* C2FeN2Te2 [C2/m], freestanding sheet, layer number N = 1: HSE06 hybrid DFT valence band maximum below the vacuum level 5.04 eV
* (0001) corundum-type In2O3 surface [R-3c], film thickness 7.4 Å: DFT (PBE) electron affinity (EA) 5.07 eV [experiment: In2O3 (Ia-3): electron affinity = 4.5 eV]
* C11b NbSi2 [I4/mmm], (001) surface, 8.2 Å film: DFT (PBEsol) surface formation energy 1.99 J/m2
* ordered Ge2.5Si0.5C [P3m1], neutral carbon vacancy defect (site 2 of 2), 32-site supercell: DFT (PBEsol) density of states within about 0.4 eV of the Fermi energy 0.199 states/eV per atom